Computed values

| Crystal | Symmetry | Theory | Remark | Result |
|---|---|---|---|---|
| TiAgCu4 | F-43m | PBEsol | - | directionally averaged bare plasma frequency 3.563 eV; orientationally averaged ρλ figure of merit 10.31 10⁻¹⁶ Ω m²; VRH Poisson's ratio 0.305; v_L (polycrystal) 5.369 km s⁻¹; polycrystalline transverse sound velocity 2.845 km s⁻¹; Debye temperature from elastic wave velocities 403.1 K |
| Zr2AuCu | I4/mmm | r2SCAN | doubtful | directionally averaged bare plasma frequency 6.350 eV; in-plane Drude plasma frequency 6.594 eV |
| CuY3N | Pm-3m | r2SCAN | - | directionally averaged bare plasma frequency 2.885 eV; orientationally averaged ρλ figure of merit 12.91 10⁻¹⁶ Ω m²; VRH Poisson's ratio 0.321; v_L (polycrystal) 5.008 km s⁻¹; polycrystalline transverse sound velocity 2.574 km s⁻¹; Debye temperature from elastic wave velocities 309.9 K |
| ordered SrGa1.5Al0.5 | P-6m2 | r2SCAN | - | directionally averaged bare plasma frequency 3.739 eV; in-plane Drude plasma frequency 4.208 eV; Drude plasma frequency for light polarized along c 2.555 eV; orientationally averaged ρλ figure of merit 21.54 10⁻¹⁶ Ω m²; resistivity–mean free path product in the basal plane 17.37 10⁻¹⁶ Ω m²; ρλ product along [001] 41.41 10⁻¹⁶ Ω m² |